{"formula": "InCuPdZr", "sg": "#216", "xc": "DFT (PBEsol)", "remark": "without LO-TO splitting", "highest Γ-point phonon frequency [cm^-1]": 181}
{"formula": "SnSTe", "sg": "Pm", "case": "Pm order with 43% unlike pairs", "xc": "MACE-MPA-0 (machine-learned potential)", "remark": "doubtful: it includes the strain energy of another functional's geometry", "heat of formation [eV/atom]": -0.21}
{"formula": "C2H6N10S2", "sg": "P-1", "case": "at 6 GPa", "xc": "r²SCAN+D3(BJ)-ATM", "atomic volume [Å3/atom]": 8.8}
{"formula": "PdCo3", "sg": "#187", "case": "spin-restricted", "xc": "r2SCAN meta-GGA", "electronic density of states near the Fermi level (within about 0.2 eV) [states/eV per atom]": 3.021, "avg. Fermi velocity vF [10⁵ m/s]": 1.631}